According to r²SCAN+rVV10, amorphous Si36Al35Hf29 oxide (remark: a learned potential made the glass; this method failed its lab check; its conductivities tend to be low) has a kAF (T = 300 K) of 0.786 W/(m·K) and a thermal diffusivity α at 300 K of 0.359 mm²/s.
According to r²SCAN+rVV10, non-crystalline Ti-Zn-Ba-Ta-O (cation ratio Ti:Zn:Ba:Ta = 45:31:15:9) (remark: a learned potential made the glass; this method failed its lab check; its conductivities tend to be low) has a kAF (T = 300 K) of 0.776 W/(m·K) and a thermal diffusivity α at 300 K of 0.318 mm²/s.